Calculated properties

LDA+SOC gives Al2CoMn (P4/mmm) a net magnetization of 0.36 μ_B/atom.